First-principles data

Formula & System & Method & Remark & Vacancy formation energy (relative to O2 at 0 K, uncorrected) [eV] \\
\hline
shorted MFM stack of CoAl(110)/o-Hf0.5Zr0.5O2(001) (Pca21)/CoAl(110) & 8 cation planes thick, ordered alloy, CsCl-type CoAl strained to fit the film, abrupt single-domain model, polarization counted from cubic fluorite, polarized from bottom to top, with one O vacancy in the outermost layer at the bottom interface, one per 79 Å², neutral cell & LDA on r²SCAN+rVV10 geometries & not checked against measurements; the electrode is strained by up to 6.9% & 4.28 \\